Computed values

DFT-r2SCAN run on SrYAu (P4/nmm) finished: average QTAIM charge of Sr = 1.25 e, average QTAIM charge of Y = 1.44 e, average QTAIM charge of Au = -2.69 e
DFT-r2SCAN run on TiCr3Ge2C2 (P3m1) finished: average QTAIM charge of Ti = 1.51 e, average QTAIM charge of Cr = 1.11 e, average QTAIM charge of Ge = -0.74 e, average QTAIM charge of C = -1.68 e